With PBEsol+D3(BJ), we obtain for a substitutional phosphorus impurity at the oxygen site (site 2 of 3) in GeS2O8 in C2/m, No. 12 (1/24 substitution) (remark: doubtful: it includes the strain energy of another functional's geometry) a substitution energy of 4.89 eV.
Calculations on a substitutional gallium impurity at the tin site in RbSnBi in P63mc, No. 186 (1/8 substitution) with AM05 (remark: doubtful: it includes the strain energy of another functional's geometry) yield a substitution energy of 0.53 eV.
Calculations on a substitutional scandium impurity at the iron site in full-Heusler FeCo2Ga (1/8 substitution) with DFT-PBEsol yield a substitution energy of -0.64 eV.
With MACE-MPA-0 (machine-learned potential), we obtain for a substitutional palladium impurity at the copper site in La3Cu2Zn7 in C2/m, No. 12 (1/6 substitution) a substitution energy of -0.93 eV.
With DFT-HSE06, we obtain for Zr substituting for La (site 1 of 2) in LaAlGe in P63/mmc (1 in 12) a substitution energy of 1.77 eV.
Calculations on As substituting for O (site 2 of 3) in Y4S3O4 in Amm2 (1 in 12) with DFT (LDA) (remark: doubtful: it includes the strain energy of another functional's geometry) yield a substitution energy of 8.92 eV.
Calculations on a substitutional hafnium impurity at the titanium site in TiTaCo3Cu in R3m, No. 160 (1/4 substitution) with DFT-HSE06 (remark: doubtful: the cells may differ in a second way, such as a distortion that only some of them made, so their differences needn't come from the stated change) yield a substitution energy of -0.25 eV.
Calculations on a substitutional aluminum impurity at the iron site (next to 5 Co and 3 Fe) in Fe5Co3 in R-3m, No. 166 (1/20 substitution) with PET-OMat-S (machine-learned potential) yield a substitution energy of -0.98 eV.
Calculations on a substitutional antimony impurity at the bismuth site (8-fold site) in CaCuBi2 in P4/nmm, No. 129 (1/16 substitution) with optPBE-vdW (remark: doubtful: it includes the strain energy of another functional's geometry) yield a substitution energy of -0.09 eV.
Calculations on a substitutional bromine impurity at the oxygen site in rhombohedral lanthanum gallium oxide in R-3c, No. 167 (1/18 substitution) with DFT-r2SCAN (remark: doubtful: it relaxed to a cell whose proportions differ from the given one's by over 8%) yield a substitution energy of 6.42 eV.
With DFT-r2SCAN, we obtain for a substitutional aluminum impurity at the gallium site in ZrCu2Ga in Fm-3m, No. 225 (1/8 substitution) a substitution energy of -0.28 eV.
With DFT-PBEsol, we obtain for a substitutional lutetium impurity at the tantalum site in α-ditantalum carbide (1/18 substitution) a substitution energy of 1.30 eV.
Calculations on a substitutional sulfur impurity at the selenium site (site 3 of 4) in AsSe2 in C2/m, No. 12 (1/24 substitution) with HSE06+D3(BJ) (remark: doubtful: it includes the strain energy of another functional's geometry) yield a substitution energy of -0.05 eV.
Calculations on a substitutional barium impurity at the calcium site in Ca4Bi6O13 in Pm, No. 6 (1/8 substitution) with DFT-PBEsol (remark: doubtful: the cell isn't fully relaxed) yield a substitution energy of 0.86 eV.
Calculations on a substitutional zinc impurity at the aluminum site (site 2 of 2) in ordered AlP0.5Sb0.5 in Pmc21, No. 26 (1/16 substitution) with MACE-MPA-0 (machine-learned potential) yield a substitution energy of 0.32 eV.
With r2SCAN+D3(BJ), we obtain for a substitutional rhodium impurity at the strontium site (10-fold site) in strontium orthovanadate in R-3m, No. 166 (1/6 substitution) a substitution energy of 8.84 eV.
With optPBE-vdW, we obtain for a substitutional niobium impurity at the chromium site in V7Cr in I4/mmm, No. 139 (1/4 substitution) (remark: doubtful: it includes the strain energy of another functional's geometry) a substitution energy of 0.43 eV.
With DFT-PBEsol, we obtain for a substitutional tantalum impurity at the tin site in Cu3Sn in P63/mmc, No. 194 (1/6 substitution) (remark: doubtful) a substitution energy of 1.43 eV.
Calculations on Ga substituting for Ge (next to 2 Ge, 7 Si, 3 Ti and 2 Zr) in ZrTi3Ge3Si5 in P2 (1 in 9) with PET-OMAD-S (machine-learned potential) yield a substitution energy of 0.31 eV.
With DFT-r2SCAN, we obtain for Cu substituting for Hg (next to 3 S and 1 Te) in Cd2Hg2S3Te in Pm (1 in 8) a substitution energy of 0.30 eV.
Calculations on Cd substituting for Ag in Ag3Sn in Pm-3m (1 in 24) with PET-OMat-S (machine-learned potential) yield a substitution energy of 0.10 eV.
With DFT-HSE06, we obtain for Pt substituting for Fe in Sc3FeC3 in Cmcm (1 in 4) (remark: doubtful) a substitution energy of -0.23 eV.
With MACE-MPA-0 (machine-learned potential), we obtain for a substitutional tin impurity at the arsenic site (site 2 of 3) in In6PAs5 in R3, No. 146 (1/20 substitution) a substitution energy of 0.92 eV.
Calculations on a substitutional germanium impurity at the gallium site (site 1 of 2) in ordered Ba0.5Sr0.5GaAl in P4mm, No. 99 (1/8 substitution) with optB86b-vdW (remark: doubtful: it includes the strain energy of another functional's geometry) yield a substitution energy of -0.08 eV.